First-principles data

vdW-DF2 gives the (100) RhCo5Ni2 surface (space group Pmmn) (10.1 Å film) a total magnetic moment per atom of 1.36 μB/atom.
DFT-r2SCAN gives vanadium(IV) selenide (space group P63/mmc) a mean density of states in a window of roughly ±0.4 eV centred on E_F of 0.473 states/eV per atom, a spin polarisation in the vicinity of the Fermi level of 46.81 % and a highest spin moment of any atom of 1.244 Bohr magnetons.
DFT-r2SCAN predicts that the (110) Sc3PdO surface (space group Cmcm) (6.4 Å film) has a nearest-neighbor distance averaged over all atoms of 2.272 Å, a z_max − z_min of the slab's atomic positions of 5.277 Å and a shortest interatomic distance of 2.163 Å.
DD-RSH-CAM predicts that a neutral sulfur monovacancy (5-fold site) in La4MnOS6 (space group P63mc) (24-atom cell) (remark: not the ground state) has a calculated occupied-unoccupied gap of 0.919 eV, a net spin magnetic moment per cell of 10 Bohr magnetons and a highest spin moment of any atom of 4.654 Bohr magnetons.
DFT-PBEsol predicts that Zn2PAt (space group I-42d) has a compression modulus of 46 GPa.
DFT-r2SCAN predicts that a neutral iridium monovacancy in Ru4Ir4Co (space group I4/mmm) (27-atom cell) has an average displacement of first-nearest-neighbor atoms away from the defect site of 0.004 Å and a maximum atomic displacement in the host lattice of 0.058 Å.
DFT-HSE06 predicts that MgRuGa (space group Amm2) has a calculated bandgap of 0.00 eV.
DFT-HSE06 gives the (001) Pt6Ni5P surface (space group Immm) (5.7 Å film) a mean density of states in a window of roughly ±0.2 eV centred on E_F of 0.340 states/eV per atom, a spin polarisation in the vicinity of the Fermi level of -23.54 % and a highest spin moment of any atom of 1.378 Bohr magnetons.
HLE17 gives Pt substituting for Cu in CuBC4N4 (space group P-43m) (1 in 4) a net spin magnetic moment per cell of 1 Bohr magnetons and a highest spin moment of any atom of 0.773 Bohr magnetons.
r²SCAN+D3(BJ) predicts that an antimony-for-tin substitution (site 2 of 2) in Sn2PtS3Se3 (space group P3m1) (1 in 8) has a length of lattice vector a of 3.708 Å, a lattice parameter c of 17.47 Å, an average of the 6 shortest interatomic distances from the doping site of 2.685 Å and a volumetric strain based on volume per atom of 0.320 %.
DFT-r2SCAN predicts that the (100) KNOF2 surface (space group Pnma) (6.9 Å film) has an ionization energy of 6.84 eV.
DFT-r2SCAN gives a neutral lanthanum antisite on the indium site (next to 2 In and 8 La) in La5In3 (space group C2/c) (32-atom cell) an average displacement of first-nearest-neighbor atoms away from the defect site of 0.059 Å and a maximum atomic displacement in the host lattice of 0.097 Å.
HISS predicts that BaIrIn4 (space group Pmma) has a calculated bandgap of 0.00 eV.
DFT-PBEsol gives the (100) Hf2Zr2CN surface (space group Cmmm) (11.3 Å film) a specific surface energy of 2.25 J/m2.
DFT-HSE06 predicts that the (010) surface of Pb2HgO2Cl2 (space group C2/m) (7.8 Å film) has a calculated E_g^dir of 3.741 eV.
DFT-r2SCAN gives the (100) Hf2Nb2CN2 surface (space group Imm2) (6.6 Å film) a nearest-neighbor distance averaged over all atoms of 2.146 Å, a z_max − z_min of the slab's atomic positions of 4.860 Å and a shortest interatomic distance of 2.034 Å.